Simulation summary

GeSi7C8 (R3m) (+1.6% biaxial strain in the (0001) plane, other dimensions held) was studied in r2SCAN+rVV10, where its effective mass of electrons equals 0.44 mₑ.
ordered Ge0.5Si0.5O2 (P321) (under biaxial strain of -1% in the (0001) plane) was studied in PBEsol, where its effective mass of electrons equals 0.57 mₑ.
Within optB88-vdW, ClCsHK (P4mm) (ε_[001] = +1.2%, uniaxial) is found to have an effective mass of electrons of 0.86 mₑ.
I-gold monobromide (under +1.2% shear between [001] and [100]) was studied in PBE+D3(BJ), where its effective mass of electrons equals 0.18 mₑ.
Bi3GeSbSe7 (P3m1) was studied in optB88-vdW (remark: doubtful: the gap is so narrow that the bands may be inverted), where its effective mass of electrons equals 0.14 mₑ.
ordered ZnS0.5Te0.5 (P3m1) (under +1.12% shear between [1-100] and [11-20]) was studied in RPBE+D3, where its effective mass of electrons equals 0.13 mₑ.
Within rev-vdW-DF2, ordered Hf0.5Zr0.5S2 (P3m1) is found to have an effective mass of electrons of 0.66 mₑ.
Within PBE+D3(BJ), I4PbZn (P3m1) is found to have an effective mass of electrons of 0.46 mₑ.
Within PBEsol, La4O9Y2 (C2/m) (under biaxial strain of -2.25% in the (001) plane, other dimensions fixed) is found to have an effective mass of electrons of 1.24 mₑ.
Within GLLB-SC, a sheet of WMoS4 (-1% biaxial strain in its plane) is found to have an effective mass of electrons of 0.40 mₑ.
Within PBE, Br6PbRb2Sr (P21/c) (ε_[100] = -2.4%, uniaxial) is found to have an effective mass of electrons of 0.39 mₑ.
GaInO3 (Cm) (ε_[010] = +2%, uniaxial) was studied in LDA, where its effective mass of electrons equals 0.16 mₑ.
sodium nitrite (Imm2) (ε_[010] = -0.8%, uniaxial) was studied in PBE, where its effective mass of electrons equals 3.22 mₑ.
Sc2InGaSe6 (R3) was studied in vdW-DF-cx, where its effective mass of electrons equals 0.25 mₑ.
Al3BIn2N6 (Cm) was studied in LDA, where its effective mass of electrons equals 0.27 mₑ.
Within mBJ, ordered LiTa0.5Nb0.5O3 (R3) (remark: doubtful) is found to have an effective mass of electrons of 2.01 mₑ.
AlGa2LuS6 (R3) was studied in rev-vdW-DF2, where its effective mass of electrons equals 0.22 mₑ.
Within rSCAN, AlBaHSi (P3m1) is found to have an effective mass of electrons of 0.29 mₑ.
Within PBEsol+D3(BJ), AlInO4Zn (Imma) is found to have an effective mass of electrons of 0.25 mₑ.
Within r2SCAN, a two-dimensional (2D) nanosheet of Sb2SnTe4 (strained +3% along both in-plane axes) is found to have an effective mass of electrons of 0.11 mₑ.
AlGaN3Sc (Cm) was studied in LDA, where its effective mass of electrons equals 0.29 mₑ.
Within r2SCAN, a two-dimensional (2D) nanosheet of ordered Sb2Se1.5Te1.5 is found to have an effective mass of electrons of 0.14 mₑ.
Within PBE, In2GeSiO7 (Cm) is found to have an effective mass of electrons of 0.30 mₑ.
Within PBE, ordered CsCl0.5Br0.5 (P4mm) is found to have an effective mass of electrons of 0.34 mₑ.
Within revPBE, InN4Sc2Y (P4mm) (at p = 5 GPa) is found to have an effective mass of electrons of 0.27 mₑ.
ordered WS1.5Te0.5 (P-3m1) (P3m1 configuration, 5% heteroatomic pairs) was studied in vdW-DF-cx (remark: doubtful: the gap is so narrow that the bands may be inverted), where its effective mass of electrons equals 0.86 mₑ.
CaK2O4Zr (F-43m) was studied in PBE, where its effective mass of electrons equals 0.53 mₑ.
Within GLLB-SC, a sheet of Sc2SeTe2 (-2.4% uniaxial strain in its plane, at right angles to a shortest lattice vector) (remark: doubtful) is found to have an effective mass of electrons of 0.45 mₑ.
HfN8Sn5 (I-4) was studied in PBE, where its effective mass of electrons equals 0.11 mₑ.
ordered Sn0.5Ge0.5S2 (I-4) was studied in PBEsol, where its effective mass of electrons equals 0.34 mₑ.
Within r2SCAN, CrMn3NaO8 (P-1) (remark: doubtful) is found to have an effective mass of electrons of 1.23 mₑ.
Within PBE, zinc metatitanate (R-3) (with the lattice vectors of CdTiO3) (remark: doubtful) is found to have an effective mass of electrons of 2.99 mₑ.